We ran r²SCAN on Ti2Pd9Zn (P4/mmm) and found that its small-sphere absorption in water over the 400–700 nm range is 8.9 μm²/μm³ and its small-sphere absorption in water over the 700–1350 nm range is 2.4 μm²/μm³.
We ran r²SCAN on the Ba-Ni-Sn compound Ba3NiSn4 (#59) and found that its real dielectric function ε_1(633 nm) is 5.1 and its Im(ε) at 633 nm is 11.